DFT results

We ran r2SCAN and r2SCAN+rVV10 on BaAl2Te4 (P4/nbm) and found that its static dielectric constant is 9. We ran DFT-r2SCAN on PtAlTaO6 (P42nm, #102) and found that its static dielectric constant is 16. We ran r2SCAN+U and HSE06 on MnGaF5·2H2O (Imma) and found that its static dielectric constant is 6. When ZnAlON (Pca21, #29) is calculated with DFT-r2SCAN, the static dielectric constant is 9. We ran DFT-r2SCAN on neodymium(III) phosphate (NdPO4) (P21/c, #14) and found that its static dielectric constant is 11. In experiments on it, the static permittivity is 10.3 (ceramic, microwave frequency). When Ge3AsP2 (C2/m, #12) is calculated with r2SCAN and r2SCAN+rVV10, the static dielectric constant is 12. When TlSbO3 (P-31c, #163) is calculated with r2SCAN and r2SCAN+rVV10, the static dielectric constant is 11. When CaLaAsS (R3m, #160) is calculated with r2SCAN and r2SCAN+rVV10, the static dielectric constant is 20. When Cs2NaVO4 (P21/m) is calculated with DFT-r2SCAN, the static dielectric constant is 8. When BaSnTeO6 (P312, #149) is calculated with DFT-r2SCAN, the static dielectric constant is 9. We ran r2SCAN and r2SCAN+rVV10 on CaSn2N2 (R-3m) and found that its static dielectric constant is 16. When BeCdSn2As4 (I-4, #82) is calculated with r2SCAN and r2SCAN+rVV10, the static dielectric constant is 15. When MgNiO3 (R-3, #148) is calculated with r2SCAN+U, the static dielectric constant is 11. When CuGaGeTe4 (I-4, #82) is calculated with r2SCAN and r2SCAN+rVV10, the static dielectric constant is 15. When NH4CdCl3-type rubidium tin triiodide is calculated with r2SCAN and r2SCAN+rVV10, the static dielectric constant is 20. We ran DFT-r2SCAN on La2O2(O2) (C2/m) and found that its static dielectric constant is 16.